[r²SCAN+rVV10] monoclinic AuPaTe3Tl in P2_1/m: electron effective mass along b = 4.6 m₀, effective mass of electrons at an angle of 3° to the crystallographic a axis = 5.8 m₀, electron effective mass at 3° from c* = 15 m₀
[r²SCAN+rVV10] C7H11ClN2O2S in P-1: electron effective mass along an axis tilted 8 degrees from [110] = 10 m₀, electron effective mass along an axis tilted 22 degrees from [1−10] = 27 m₀
[r²SCAN+U] orthorhombic Cs2FeO4 in Pnma: electron effective mass along b = 3.3 m₀, electron m* (∥ a) = 11 m₀, electron effective mass me* along the c direction = 14 m₀
[r²SCAN+rVV10] triclinic C20H14Co in P-1: electron m* (∥ a) = 1.1 m₀, electron effective mass along an axis tilted 5 degrees from [01−1] = 32 m₀
[r²SCAN+rVV10] orthorhombic Cl8In2SrU in Pmmm: electron m* (∥ a) = 4.1 m₀, electron effective mass along b = 16 m₀
[DFT (r2SCAN)] orthorhombic Ce3CrN6 in Cmc2_1: electron effective mass me* along the c direction = 47 m₀
[DFT (r2SCAN)] monoclinic F8K2NaPb in P2/m: electron effective mass me* along the c direction = 4.5 m₀
[r²SCAN+rVV10] monoclinic C14H9BrOS in P2_1: electron m* (∥ a) = 2.1 m₀, electron effective mass along b = 3.2 m₀, electron effective mass me* along the c direction = 27 m₀
[DFT (r2SCAN)] rhombohedral Ga2O6SnSr in R-3: in-plane (ab) electron effective mass = 0.33 m₀, electron effective mass me* along the c direction = 0.46 m₀
[DFT (r2SCAN)] trigonal AsCaIrO6 in P-31c: in-plane (ab) electron effective mass = 6.2 m₀
[DFT (r2SCAN)] monoclinic CuS3ScSn in P2_1/m: electron effective mass along an axis tilted 27 degrees from [101] = 0.31 m₀, electron effective mass along b = 1.0 m₀, electron effective mass along an axis tilted 4 degrees from [10−1] = 3.9 m₀
[DFT (r2SCAN)] Eu2Ta2O7Cl2 in C2/m: electron effective mass along b = 16 m₀, effective mass of electrons at an angle of 3° to the crystallographic a axis = 23 m₀, electron effective mass at 3° from c* = 28 m₀
[r²SCAN+U] triclinic Ca7Mn5O22SrTi3 in P1: conduction-band effective mass at 4° from the c axis = 0.51 m₀, electron effective mass at 4° from the normal to the ac plane = 0.86 m₀, electron m* (∥ a) = 29 m₀
[r²SCAN+rVV10] C15H15N5O2 in P-1: [011]-direction electron mass = 3.8 m₀, electron effective mass along an axis tilted 16 degrees from [110] = 48 m₀
[r²SCAN+rVV10] PbInClF2 in P21/m: electron effective mass along b = 0.67 m₀, effective mass of electrons at an angle of 5° to the crystallographic a axis = 1.1 m₀, electron effective mass at 5° from c* = 2.5 m₀
[r²SCAN+U+rVV10] monoclinic Cl6CoCsRh in C2: effective mass of electrons at an angle of 2° to the crystallographic a axis = 8.2 m₀, electron effective mass along b = 11 m₀, electron effective mass at 2° from c* = 14 m₀
[DFT (r2SCAN)] monoclinic NbO4PbRb in P2_1/m: electron m* (∥ a) = 0.59 m₀, electron effective mass along b = 0.68 m₀
[DFT (r2SCAN)] ErP5O14 in Pnma: electron effective mass along b = 0.51 m₀, electron effective mass me* along the c direction = 0.55 m₀, electron m* (∥ a) = 0.57 m₀
[DFT (r2SCAN)] rhombohedral Ba2Cu2O6Pt in R-3m: in-plane (ab) electron effective mass = 2.6 m₀, electron effective mass me* along the c direction = 15 m₀
[r²SCAN+rVV10] monoclinic AcK3Pr2Se6 in C2/m: electron effective mass along b = 0.48 m₀, effective mass of electrons at an angle of 8° to the crystallographic a axis = 0.52 m₀, electron effective mass at 8° from c* = 0.70 m₀
[DFT (r2SCAN)] orthorhombic CdCu2GeS2Te2 in Fmm2: electron m* (∥ a) = 0.19 m₀, electron effective mass along b = 0.19 m₀, electron effective mass me* along the c direction = 0.23 m₀
[DFT (r2SCAN)] trigonal Ag3C6FeN6 in P-31m: in-plane (ab) electron effective mass = 4.7 m₀, electron effective mass me* along the c direction = 1.6 m₀
[r²SCAN+rVV10] Rb2SnTe2S in P-1: electron effective mass along an axis tilted 22 degrees from [01−1] = 0.47 m₀, effective mass of conduction electrons along a direction inclined 26° to the reciprocal lattice vector a* = 0.90 m₀, electron effective mass along an axis tilted 9 degrees from [101] = 1.2 m₀
[DFT (r2SCAN)] monoclinic Ac4O7Pd in C2/m: electron effective mass along b = 0.19 m₀, effective mass of electrons at an angle of 6° to the crystallographic a axis = 1.1 m₀, electron effective mass at 6° from c* = 13 m₀